Simulation summary

Ru7GeSi6 (space group P4/mmm) was studied in DFT-r2SCAN (remark: doubtful: it includes the strain energy of another functional's geometry), where its heat of formation equals -0.58 eV/atom.
Sn2GeN (space group P6_3/mmc) was studied in DFT (LDA) (remark: doubtful: it includes the strain energy of another functional's geometry), where its heat of formation equals 0.19 eV/atom.